DFT results

When the band of the rock of CH3 bonded to N (the 2nd highest in wavenumber of 3 such; 3 modes per cell) at the reacting site after the step SiMe3(NMe2) → SiMe3* + NMe2* on bare (-111) surface of monoclinic HfO2 (slab model with a cell area of 1.3 nm²) is calculated with r²SCAN+rVV10 (remark: such values missed their lab check in r2SCAN+rVV10; the product may have lower forms), the intensity-weighted band centre (harmonic) is 1122 1/cm and the harmonic wavenumber after deuteration (H → D) is 986 1/cm.